Simulation summary

| Formula | Space group | Case | Theory | Remark | Result |
|---|---|---|---|---|---|
| amorphous oxide of In and Ga in the atomic ratio 1:1 | - | O atom (bonded to 3 In; 3.13 Å from the defect) at an O vacancy (charge 0; the missing O was bonded to 2 In and 2 Ga; nearest metals In at 2.0 Å, Ga at 2.0 Å, Ga at 2.4 Å, In at 2.9 Å and In at 3.4 Å) | HSE06 on r2SCAN geometries | such values missed their lab check; a learned potential made the glass | nuclear quadrupole coupling constant C_Q of ¹⁷O 4.63 MHz |
| AlN | F-43m | in shear on (111) along [1-10], other stresses relaxed | r2SCAN | - | strain along the plane normal under 1.4% shear 0.0 %; strain along the plane normal under 3.5% shear 0.0 %; strain along the plane normal under 7% shear 0.0 %; strain along the plane normal under 10.5% shear -0.1 %; strain along the plane normal under 14% shear -0.2 %; strain along the plane normal under 17.5% shear -0.5 % |